{"compound": "MgAlGaSe2Te2", "space_group": "C2", "method": "DFT (r2SCAN)", "volume [Å³ per atom]": 29.2}
{"compound": "CoCuO3", "space_group": "R-3", "method": "DFT (r2SCAN)", "volume [Å³ per atom]": 9.0}
{"compound": "VMoP2", "space_group": "P-3m1", "method": "MS1", "volume [Å³ per atom]": 13.7}
{"compound": "Sr2CdPAs", "space_group": "Cmc21", "method": "PET-MAD-S 1.6+D3(BJ) (machine-learned potential)", "volume [Å³ per atom]": 27.3}
{"compound": "MgC2", "space_group": "P42/mnm", "method": "DFT (r2SCAN)", "volume [Å³ per atom]": 12.7}
{"compound": "BaInTaO5", "space_group": "C2/c", "method": "DFT (r2SCAN)", "volume [Å³ per atom]": 15.7}
{"compound": "ordered RuGe0.5Sn0.5", "space_group": "P4/mmm", "method": "DFT (PBEsol)", "volume [Å³ per atom]": 14.9}
{"compound": "CdZn4Te5", "space_group": "I-4", "method": "DFT (PBEsol)", "volume [Å³ per atom]": 29.0}